Calculations on interstitial H (charge 0; as H on metal; nearest metals Zn at 1.7 Å, Zn at 1.7 Å, Ga at 3.1 Å, Ga at 3.2 Å and Zn at 3.4 Å) in amorphous InGaZnO4 with r²SCAN (remark: not checked against measurements; a learned potential made the glass; the structure isn't a minimum in HSE06; this form is never the stable one in HSE06) yield a standard deviation of the full EPR spectrum due to In, Ga and H hyperfine splittings of 8.5 mT, an rms width of the whole ESR spectrum from In, Ga and H hyperfine coupling with the dominant nucleus omitted of 4.7 mT and a participation ratio (PR) of the spin density as a fraction of a roughly 170-atom cell of 0.097.